ωB97M-V/SMD//B3LYP-D4 with no outer waters predicts that aqueous [Bi(C6H5O2)(H2O)6]²⁺ (distorted pentagonal bipyramidal, singlet, ligand bound by 1 phenolic O, protonated at phenolic O; ligand, in any protonation state: catecholate) has an intrinsic atomic orbital charge on Bi of 1.82 e, an intrinsic atomic orbital charge on the catecholate ligand of -0.54 e, a mean intrinsic atomic orbital charge per water ligand of 0.12 e and an intrinsic atomic orbital charge on the most positive H of 0.434 e.